HSE06@PBE run on cubic TaNaO3 finished: computed minimum vertical band gap = 4.803 eV [experiment: TaNaO3 (orthorhombic perovskite, Pnma): band gap 4.0 eV]
r²SCAN run on CuGaHfTiO6 (space group R3) finished: formation energy per atom = -2.58 eV per atom